sodium ferrite (space group C2/m), barium at the sodium position, 1 out of 8 / GGA-PBE (remark: doubtful: the moment doesn't fit the electron count, so bands are partly filled on this k-mesh) / net spin magnetic moment per cell 0.735 Bohr magnetons / max. atomic spin moment ms 3.810 Bohr magnetons
Y2Sc2Si3 (space group P-6m2), (11-20) surface, 9.4 Å film / PET-OMat-S (machine-learned potential) / specific surface energy 0.9 J m-2
FeSb2 (space group Pnnm) / GGA-PBEsol / mean density of states in a window of roughly ±0.2 eV centred on EF 0.871 states/eV per atom / degree of spin polarisation around EF -65.96 % / max. atomic spin moment ms 1.058 Bohr magnetons
zinc indium aluminum sulfide ZnInAlS4 (space group I-4), mercury at the indium position, 1 out of 5 / LDA / unit cell dimension a 5.184 angstrom / c lattice constant 10.91 angstrom / mean dopant–neighbour distance over the 4 closest atoms 2.500 angstrom / change in cell volume per atom -0.369 %